Calculated properties

Crystal; Symmetry; Theory; Result
La1 Mg1 Sb2; P4/nmm, No. 129; r²SCAN+rVV10; "reflectivity for light of wavelength 450 nm 46 %; reflectivity for light of wavelength 550 nm 35 %; reflectivity for light of wavelength 633 nm 34 %; reflectivity for light of wavelength 650 nm 36 %"
Ag1 B1 Pt3; C2/m, No. 12; DFT (r2SCAN); calculated E_g (with SOC) 0.00 eV
Bi1 Sn2 Sr1; P4/mmm, No. 123; r²SCAN+rVV10; "ε_1 at 633 nm -24; optical dielectric constant (imaginary part, 633 nm) 18"
La4RhIrAu2; P2/m; DFT (r2SCAN); "mean Bader atomic volume of lanthanum 22.8 Å3; mean Bader atomic volume of rhodium 30.1 Å3; mean Bader atomic volume of iridium 31.9 Å3; mean Bader atomic volume of gold 34.7 Å3"